DFT results

Calculations on a neutral H interstitial in MgScRh4 [F-43m] (24-atom cell) with r2SCAN yield a density of electronic states g(E) within roughly 0.4 eV on either side of the Fermi level of 0.694 states/eV per atom. Calculations on a substitutional In impurity at the Mg site (In_Mg) in Ca1 Cu1 Mg1 [Pbcm, no. 57] (1 out of 8) with r2SCAN yield a density of electronic states g(E) within roughly 0.4 eV on either side of the Fermi level of 0.480 states/eV per atom. Calculations on the (100) surface of Ni2Cu [C2/c] (9.5 Å film) with HSE06 (remark: doubtful) yield an electron work function of 4.12 eV. With PBEsol+DMFT, we obtain for Hf1 Nb1 S2 Te2 [P2/m, no. 10] a largest local d moment surviving at long times in the paramagnet of 0.264 μ_B, a max. d-shell μ_inst of 1.744 μ_B and an effective mass enhancement of 1.127. With SOGGA, we obtain for a neutral As vacancy (V_As) (4-fold site) in As2 Fe1 O1 [Pmc2_1, no. 26] (supercell of 32 atoms) (remark: doubtful) a total spin moment ms of the cell of 0.232 μ_B and a largest single-site spin moment (m_max) of 3.165 μ_B. Calculations on Au substituting for Ru in CaRu2Zn2B [P4/mmm] (1 in 8) with LDA yield a density of electronic states g(E) within roughly 0.4 eV on either side of the Fermi level of 0.504 states/eV per atom. With rev-vdW-DF2, we obtain for Al substituting for Zn (site 4 of 7) in Zn7S4Se3 [Cm] (1 in 14) (remark: doubtful: it includes the strain energy of another functional's geometry) a substitutional energy of 0.88 eV. Calculations on a 2D slab of Br2 S2 Zr1 [P-1, no. 2] (1 monolayer) with HSE06+D3(BJ) (remark: doubtful: it includes the strain energy of another functional's geometry) yield a ΔHf of -1.43 eV atom⁻¹. With LDA, we obtain for a substitutional As impurity at the Si site (As_Si) in Al3 Co3 Si1 [R-3m, no. 166] (1 out of 4) a density of electronic states g(E) within roughly 0.4 eV on either side of the Fermi level of 0.629 states/eV per atom and a largest single-site spin moment (m_max) of 0.001 μ_B. Calculations on a slab cut parallel to the (001) plane of Bi1 Cl1 F2 (approximately 14 Å thick, indexed in the ordered unit cell, with H on the outermost F sites) with HSE06 yield a calculated minimum direct band gap of 3.352 eV. Calculations on the Cu5 Rh2 (001) surface [C2/c, no. 15] (10.0 Å thick film) with LDA yield an electron work function of 4.49 eV. With HISS+SOC, we obtain for the Li1 Lu1 Te2 (11-20) surface [R-3m, no. 166] (10.5 Å thick film) an E_vac − E_VBM of 5.21 eV.